DFT results

We ran r²SCAN+D4 on Ba4Tl3InAs4 (space group Cm) and found that its hole effective mass m_h* harmonically averaged over directions is 0.502 m_e.
We ran r²SCAN+rVV10 on SnHgSe2 (space group R3m) (remark: doubtful) and found that its hole effective mass m_h* harmonically averaged over directions is 0.686 m_e.
We ran r²SCAN on Na2LiInBr2Cl4 (space group P1) (remark: doubtful) and found that its hole effective mass m_h* harmonically averaged over directions is 4.499 m_e.
We ran PBEsol on Sc2ZnGeN4 (space group I-4) (remark: doubtful) and found that its hole effective mass m_h* harmonically averaged over directions is 3.192 m_e.
When LiNa2BN2 (space group I4/mmm) is calculated with WC (remark: doubtful), the hole effective mass m_h* harmonically averaged over directions is 2.667 m_e.
When Cs2Ga2Br3Cl3 (space group P1) is calculated with PBEsol (remark: doubtful), the hole effective mass m_h* harmonically averaged over directions is 1.566 m_e.
When Sr3Se2Te (space group P-3m1) is calculated with PBEsol, the hole effective mass m_h* harmonically averaged over directions is 0.416 m_e, the isotropic shear modulus μ (Hill approximation) is 26.35 GPa, the polycrystalline Young's modulus (Hill) is 65.27 GPa, the c11 is 74.37 GPa and the c12 is 21.25 GPa.
When Na2CdI4 (space group Cmmm) is calculated with r²SCAN+D4, the hole effective mass m_h* harmonically averaged over directions is 1.074 m_e.
When CaPbHfZrO6 (space group Cm) is calculated with PBEsol, the hole effective mass m_h* harmonically averaged over directions is 1.750 m_e and the highest Γ-point phonon frequency of the simulation cell is 779.2 cm-1.
We ran r²SCAN on NaTlS5 (space group Cm) (remark: doubtful) and found that its hole effective mass m_h* harmonically averaged over directions is 1.041 m_e.
When CsKCd2Cl4Br2 (space group I4/mmm) is calculated with rev-vdW-DF2, the hole effective mass m_h* harmonically averaged over directions is 0.533 m_e, the isotropic shear modulus μ (Hill approximation) is 14.79 GPa, the polycrystalline Young's modulus (Hill) is 38.44 GPa, the highest Γ-point phonon frequency of the simulation cell is 260.4 cm-1, the Voigt-Reuss-Hill Poisson ratio ν_VRH is 0.300 and the polycrystalline P-wave velocity is 3.688 km s⁻¹.
When ZnGeN2 (space group R-3m) is calculated with mBEEF, the hole effective mass m_h* harmonically averaged over directions is 0.630 m_e.
We ran WC on Al2Ga2As3Sb (space group Amm2) and found that its hole effective mass m_h* harmonically averaged over directions is 0.111 m_e.
We ran r²SCAN on Ba3S2Se (space group P-3m1) and found that its hole effective mass m_h* harmonically averaged over directions is 0.675 m_e, its isotropic shear modulus μ (Hill approximation) is 24.83 GPa, its polycrystalline Young's modulus (Hill) is 62.37 GPa, its c11 is 73.67 GPa and its c12 is 23.53 GPa.
We ran rev-vdW-DF2 on LaYCu2O4 (space group P-6m2) (2 + 2 superlattice) (remark: doubtful) and found that its hole effective mass m_h* harmonically averaged over directions is 2.515 m_e.
We ran optB88-vdW on CsAuPbTe2 (space group Cmme) and found that its hole effective mass m_h* harmonically averaged over directions is 0.507 m_e.